Computed values

crystal & space group & system & theory & remark & ⁹¹Zr isotropic hyperfine coupling constant [MHz] \\
\hline
monoclinic ZrO2 & P21/c & Ag on Zr's site, charge -2, spin 1/2, about C1 symmetry, nucleus: Zr with 7 O at 1.99 to 2.28 Å, 3.71 Å from the atom with the most spin & r2SCAN on HSE06 geometries & hardly checked against measurements for such a metal; the isotropic part is numerically unsure by about 3 MHz; the isotropic part lacks core polarization; in a test radical the isotropic part was over 25% off the all-electron value & -9.93 \\